Calculated properties

orthorhombic Ba3ZrTi2O9 (space group Cmmm, #65), +1.6% uniaxial deformation along [100] / PET-OMAD-S (machine-learned potential) / strain energy 2.658 meV/atom / uniaxial normal stress (compression negative) 3.992 GPa